At the LDA level, NaBiTi2O6 [R3] (at 4 GPa) shows a H − H(P4mm) of -26.94 meV per atom.